{"compound": "tetragonal Sc₂Ni₂Pd intermetallic", "space_group": "P4/mbm, No. 127", "method": "r²SCAN", "remark": "metallic, and in good metals electrons carry most of the heat", "bulk over shear modulus": 3.49, "longitudinal sound speed [km/s]": 5.07, "transverse sound speed [km/s]": 2.31, "mean sound speed [km/s]": 2.60, "Debye temperature [K]": 310, "minimum lattice thermal conductivity [W/(m K)]": 0.86}
{"compound": "hexagonal AuZr₄C₂Sb", "space_group": "P6̄m2, No. 187", "method": "r²SCAN", "remark": "metallic, and in good metals electrons carry most of the heat", "bulk over shear modulus": 2.96, "longitudinal sound speed [km/s]": 5.04, "transverse sound speed [km/s]": 2.43, "mean sound speed [km/s]": 2.74, "Debye temperature [K]": 314, "minimum lattice thermal conductivity [W/(m K)]": 0.82}
{"compound": "PdInTe4", "space_group": "C2/m", "method": "r²SCAN+rVV10", "remark": "metallic, and in good metals electrons carry most of the heat", "bulk over shear modulus": 2.55, "longitudinal sound speed [km/s]": 3.29, "transverse sound speed [km/s]": 1.67, "mean sound speed [km/s]": 1.87, "Debye temperature [K]": 185, "minimum lattice thermal conductivity [W/(m K)]": 0.41}
{"compound": "Pt9ZnAl2", "space_group": "P4/mmm", "method": "r²SCAN", "remark": "metallic, and in good metals electrons carry most of the heat", "bulk over shear modulus": 2.68, "longitudinal sound speed [km/s]": 4.55, "transverse sound speed [km/s]": 2.27, "mean sound speed [km/s]": 2.55, "Debye temperature [K]": 310, "minimum lattice thermal conductivity [W/(m K)]": 0.84}